First-principles data

isolated HfO<sub>2</sub>(010) slab of 6 cation layers cleaved from the bulk polar orthorhombic Pmn21 phase, indices for (a, b, c) = (3.4, 5.1, 3.8) Å, 1 H<sub>2</sub>O(ads) per 26 Å² on each side | r2SCAN on r2SCAN+rVV10 geometries (remark: not checked against measurements) | formation energy relative to monoclinic P21/c bulk and gas-phase H<sub>2</sub>O at 0 K 233.9 meV per cation | polymorph energy of the bulk from which the slab was cut, measured from the monoclinic (P21/c) bulk 125.0 meV per cation